Simulation summary

formula, case, method, remark, result
oxygen-vacancy–fluorine complex near the interface of an amorphous SiO2 film on amorphous InGaZnO4, at a depth of 2.2 Å in amorphous InGaZnO4 from interface 1, DFT-HSE06, one site in one model; a lower structure may be missing; not checked against measurements, "passivation reaction energy at the midgap Fermi level of amorphous InGaZnO4, chemical potential set by F2 molecules (negative if exothermic) -3.31 eV; reaction energy of passivation by HF with release of 1/2 H2, Fermi level at midgap of amorphous InGaZnO4 (negative = exothermic) -0.41 eV"
Ga dangling bond (backed by three N) with added F near the interface of SiO2 on the polar faces of Al0.25Ga0.75N, "0.6 Å from interface 1 on the Al0.25Ga0.75N side, metal-face Al0.25Ga0.75N(0001) in contact with SiO2", HISS, "one site in one model; the site was built around H, so may be tight; a lower structure may be missing; the passivant also bonds to other atoms; not checked against measurements", "final-minus-initial energy of the passivation reaction, exchanging atoms with molecular F2, at EF = Ev + Eg/2 of Al0.25Ga0.75N -3.57 eV; passivation reaction energy (negative if exothermic) from HF, releasing 1/2 H2 (Fermi level at mid-gap of Al0.25Ga0.75N) -0.52 eV"
"vacant O site with 2 fluorine atoms introduced, located close to where amorphous Al2O3 meets the (001) face of bixbyite In2O3", at a depth of 5.2 Å in amorphous Al2O3 from interface 1, DFT-r2SCAN, one site in one model; a nearby site is lower; a lower state of another sort isn't counted; a lower structure may be missing; not checked against measurements, "defect passivation energy for atom exchange with F2 molecules at a mid-gap Fermi level in bixbyite-type In2O3 (negative when exothermic) -7.72 eV; passivation reaction energy (negative if exothermic) from 2 HF, releasing H2 (Fermi level at mid-gap of bixbyite In2O3) -2.08 eV"
trivalent silicon defect (bonded to two Si and one O) capped with F near the (001) Si/Al2O3 interface, "d = 0.6 Å into Si, interface 1: upper Si(001)/Al2O3", DFT-HSE06, "one site in one model; the site was built around H, so may be tight; a lower structure may be missing; not checked against measurements", "energy of the passivation reaction with respect to free F2 molecules, for a Fermi level at the center of the Si bandgap (negative values exothermic) -4.97 eV; passivation energy with HF, releasing 1/2 H2 (negative if exothermic, Fermi level at Si midgap) -2.06 eV"
defect complex V_O + 2 F near the heterointerface of an amorphous Al2O3 film on amorphous In3GaZn2O8, at a depth of 0.6 Å in amorphous In3GaZn2O8 from interface 2, DFT-r2SCAN, one site in one model; a lower structure may be missing; not checked against measurements, "passivation reaction energy at the midgap Fermi level of amorphous In3GaZn2O8, chemical potential set by F2 molecules (negative if exothermic) -7.23 eV; passivation energy from 2 HF with H2 as by-product, negative when exothermic, Fermi level mid-gap in amorphous In3GaZn2O8 -1.59 eV"
an O vacancy with added 2 F near the interface of amorphous HfO2 on amorphous InGa3Zn2O8, 0.7 Å into the amorphous InGa3Zn2O8 from interface 1, DFT-HSE06, one site in one model; a nearby site is lower; a lower state of another sort isn't counted; a lower structure may be missing; not checked against measurements, "passivation reaction energy at the midgap Fermi level of amorphous InGa3Zn2O8, chemical potential set by F2 molecules (negative if exothermic) -4.16 eV; passivation energy from 2 HF with H2 as by-product, negative when exothermic, Fermi level mid-gap in amorphous InGa3Zn2O8 1.65 eV"
O vacancy with added F near the interface of SiO2 on the polar faces of GaN, "a-SiO2/GaN(0001) Ga-face, interface 1, 0.7 Å into the a-SiO2", DFT-r2SCAN, one site in one model; not checked against measurements, "final-minus-initial energy of the passivation reaction, exchanging atoms with molecular F2, at EF = Ev + Eg/2 of GaN -5.71 eV; passivation reaction energy (negative if exothermic) from HF, releasing 1/2 H2 (Fermi level at mid-gap of GaN) -2.89 eV"
SiO2 on Si0.75Ge0.25(110) strained to Si, "Si dangling bond (backed by three Si, a centre of the Pb family) with added F near the interface, 1.0 Å into the Si0.75Ge0.25 from interface 1", DFT-r2SCAN, "one site in one model; the site was built around H, so may be tight; a lower structure may be missing; not checked against measurements", "final-minus-initial energy of the passivation reaction, exchanging atoms with molecular F2, at EF = Ev + Eg/2 of Si0.75Ge0.25 -4.90 eV; passivation reaction energy (negative if exothermic) from HF, releasing 1/2 H2 (Fermi level at mid-gap of Si0.75Ge0.25) -2.08 eV"
oxygen-vacancy–fluorine complex near the interface of an amorphous HfO2 film on amorphous InGaZn4O7, at a depth of 0.6 Å in amorphous InGaZn4O7 from interface 1, DFT-HSE06, one site in one model; a nearby site is lower; a lower state of another sort isn't counted; includes a wider rearrangement of the stack; a lower structure may be missing; not checked against measurements, "passivation reaction energy at the midgap Fermi level of amorphous InGaZn4O7, chemical potential set by F2 molecules (negative if exothermic) -3.12 eV; reaction energy of passivation by HF with release of 1/2 H2, Fermi level at midgap of amorphous InGaZn4O7 (negative = exothermic) -0.22 eV"
an O vacancy with added 2 F near the interface of amorphous Al2O3 on amorphous InGaZn4O7, 5.2 Å into the amorphous Al2O3 from interface 1, DFT-HSE06, one site in one model; a nearby site is lower; a lower state of another sort isn't counted; includes a wider rearrangement of the stack; a lower structure may be missing; not checked against measurements, "passivation reaction energy at the midgap Fermi level of amorphous InGaZn4O7, chemical potential set by F2 molecules (negative if exothermic) -4.83 eV; passivation energy from 2 HF with H2 as by-product, negative when exothermic, Fermi level mid-gap in amorphous InGaZn4O7 0.98 eV"
Ga dangling bond (backed by three N) with added F near the interface of Al2O3 on Al0.25Ga0.75N(0001), "0.8 Å deep in Al0.25Ga0.75N, interface 1, Ga-face (0001) Al0.25Ga0.75N/Al2O3", HISS, "one site in one model; the site was built around H, so may be tight; a lower structure may be missing; the passivant also bonds to other atoms; not checked against measurements", "final-minus-initial energy of the passivation reaction, exchanging atoms with molecular F2, at EF = Ev + Eg/2 of Al0.25Ga0.75N -3.85 eV; passivation reaction energy (negative if exothermic) from HF, releasing 1/2 H2 (Fermi level at mid-gap of Al0.25Ga0.75N) -0.81 eV"
defect complex V_O + 2 F near the heterointerface of an amorphous HfO2 film on amorphous In2O3, at a depth of 2.0 Å in amorphous HfO2 from interface 1, DFT-HSE06, one site in one model; a lower structure may be missing; not checked against measurements, "passivation reaction energy at the midgap Fermi level of amorphous In2O3, chemical potential set by F2 molecules (negative if exothermic) -4.74 eV; passivation energy from 2 HF with H2 as by-product, negative when exothermic, Fermi level mid-gap in amorphous In2O3 1.07 eV"
N_O-F complex near the a-Al2O3/a-InGaZnO4 interface, at a depth of 2.5 Å in amorphous InGaZnO4 from interface 1, HISS, one site in one model; includes a wider rearrangement of the stack; its depth differs with its charge; not checked against measurements, "passivation reaction energy at the midgap Fermi level of amorphous InGaZnO4, chemical potential set by F2 molecules (negative if exothermic) -2.38 eV; reaction energy of passivation by HF with release of 1/2 H2, Fermi level at midgap of amorphous InGaZnO4 (negative = exothermic) 0.66 eV"
defect complex V_O + 2 F near the heterointerface of an amorphous HfO2 film on amorphous SiO2, at a depth of 0.3 Å in amorphous HfO2 from interface 1, HISS, one site in one model; a lower structure may be missing; not checked against measurements, "passivation reaction energy at the midgap Fermi level of amorphous HfO2, chemical potential set by F2 molecules (negative if exothermic) -8.58 eV; passivation energy from 2 HF with H2 as by-product, negative when exothermic, Fermi level mid-gap in amorphous HfO2 -2.50 eV"
an O vacancy with added 2 F near the interface of amorphous HfO2 on amorphous In3GaZn2O8, 6.4 Å into the amorphous In3GaZn2O8 from interface 1, DFT-r2SCAN, one site in one model; a lower structure may be missing; not checked against measurements, "passivation reaction energy at the midgap Fermi level of amorphous In3GaZn2O8, chemical potential set by F2 molecules (negative if exothermic) -4.74 eV; passivation energy from 2 HF with H2 as by-product, negative when exothermic, Fermi level mid-gap in amorphous In3GaZn2O8 0.90 eV"
a Si dangling bond (backed by two Si and one O) with added F near the interface of SiO2 on Si(001), 1.3 Å into the Si from interface 1, HISS, "one site in one model; the site was built around H, so may be tight; a lower structure may be missing; not checked against measurements", "energy of the passivation reaction with respect to free F2 molecules, for a Fermi level at the center of the Si bandgap (negative values exothermic) -5.67 eV; passivation energy with HF, releasing 1/2 H2 (negative if exothermic, Fermi level at Si midgap) -2.63 eV"